First-principles data

[PBEsol + Landauer transport] metal/barrier/metal stack of fcc Ir(111), 4 atomic planes of NaCl-structure TaN(001), and fcc Ir(111), bottom-up layer order, 15:10:15 surface meshes in the common cell, largest strain 1.5%, in-plane misorientation of close-packed rows 4° between layers 1 and 2 and 4° between layers 2 and 3, twinned electrodes (remark: the same calculation in r2SCAN missed its lab check on sharp joins of pure metals; an idealized interface): resistance-area product = 5.88 fΩ m², R̄ = 91.8 %, ballistic Landauer conductance per unit area = 0.1563 ×10¹⁵ S/m²